Computed values

AgRhF6 (P2_1/c) was studied in r²SCAN, where its Rh–F nearest-neighbor distance equals 1.88 Å and its Ag–F nearest-neighbor distance equals 2.16 Å.